We ran LDA on a nanosheet of GeIn2Te4 (-1.5% biaxial strain in its plane) and found that its work function is 5.33 eV.
We ran AM05 on a nanosheet of VSnS2Se2 and found that its work function is 5.52 eV.
When a nanosheet of SnSeTe is calculated with HSE06 (remark: doubtful: this k-mesh is coarse for a metal), the work function is 5.47 eV.
When a nanosheet of GeIn2STe3 (on the lattice of GeAs2STe3) is calculated with PBE, the work function is 4.74 eV.
We ran TPSS on a nanosheet of zirconium pentatelluride and found that its work function is 4.40 eV.
When a sheet of NiTa2S4 is calculated with PBE, the work function is 5.66 eV.
When a sheet of HfZrTe2Se2 is calculated with r2SCAN, the work function is 4.89 eV.
We ran HSE06 on a nanosheet of cupric oxide (on the lattice of SnO) (remark: doubtful: this k-mesh is coarse for a metal) and found that its work function is 4.80 eV.
When a nanosheet of Ta3Se2S4 (on the lattice of Mo3Se2S4) is calculated with r2SCAN, the work function is 5.69 eV.
When a nanosheet of ordered SnTe0.5S0.5Se (+1.5% biaxial strain in its plane) is calculated with PBE (remark: doubtful), the work function is 5.24 eV.
When a nanosheet of NiPS4 is calculated with PBE, the work function is 5.07 eV.
We ran r2SCAN on a sheet of CoO2 (+0.8% uniaxial strain in its plane, at right angles to a shortest lattice vector) (remark: doubtful: the run may have ended in a false, metastable or unconverged electronic or spin state) and found that its work function is 8.08 eV.
We ran r2SCAN on a sheet of Re2S3Se (remark: doubtful) and found that its work function is 4.41 eV.
When a nanosheet of Ta4WS10 is calculated with PBE, the work function is 5.83 eV.
We ran rSCAN on a nanosheet of LuTaS2Se2 (remark: doubtful) and found that its work function is 5.87 eV.
We ran PBE+SOC on a sheet of WVS4 and found that its work function is 5.84 eV.